{"formula": "Fe6CoPt2Ni3", "sg": "P4mm", "xc": "DFT (PBEsol)", "heat of formation [eV/atom]": -0.05}
{"formula": "Zr2V2C3N", "sg": "R-3m", "xc": "PBEsol+DMFT", "largest persistent d-electron local moment in the paramagnet [μB]": 0.158, "highest instantaneous on-site magnetic moment of the d electrons [μB]": 1.760, "quasiparticle mass renormalization": 1.227}
{"formula": "Zr4TiTaN6", "sg": "Amm2", "xc": "r2SCAN meta-GGA", "electronic density of states near the Fermi level (within about 0.4 eV) [states/eV per atom]": 0.328}
{"formula": "Na3PO4", "sg": "I-42m", "case": "on the lattice of Ag3PO4", "xc": "AM05", "calculated minimum direct band gap [eV]": 3.915}
{"formula": "CdGa2O4 (cadmium gallate)", "sg": "P-42m", "xc": "rSCAN", "heat of formation [eV/atom]": -1.77, "experimental value": "CdGa2O4 (cubic): formation enthalpy -1355.6 kJ/mol (298 K)"}
{"formula": "Sc2NbAs3", "sg": "I4/mmm", "xc": "SCAN+rVV10", "remark": "doubtful: the cell isn't fully relaxed", "volume [A^3/atom]": 19.2}
{"formula": "AgNbWO6", "sg": "P-421m", "xc": "GW (G₀W₀@r2SCAN)", "calculated minimum direct band gap [eV]": 3.779, "50th-percentile optical transition energy [eV]": 7.811}
{"formula": "Ni2Cu7", "sg": "Immm", "xc": "MACE-MPA-0 (machine-learned potential)", "remark": "without LO-TO splitting", "top zone-centre optical mode [cm-1]": 243}
{"formula": "Ca2Rh3Zn", "sg": "R-3m", "case": "+1% uniaxial strain along [0001]", "xc": "r2SCAN meta-GGA", "electronic density of states near the Fermi level (within about 0.2 eV) [states/eV per atom]": 0.810, "ΔE vs. the undeformed cell [meV per atom]": 0.891, "σ_uniaxial (tensile > 0) [GPa]": 1.552}
{"formula": "SnPtS4", "sg": "P3m1", "case": "-3% biaxial strain in the (0001) plane", "xc": "DFT-LDA", "harmonic average of the effective mass of holes over crystal directions [m0]": 1.457}
{"formula": "TlGaTe2 (thallium gallium telluride)", "sg": "Ama2", "case": "in the CsGaTe2 lattice", "xc": "mBJ", "CBM effective mass [m0]": 0.70}
{"formula": "Ni2SnSb", "sg": "P-6m2", "case": "biaxially strained by +1.5% in the (11-20) plane", "xc": "LAK", "volume [A^3/atom]": 18.2}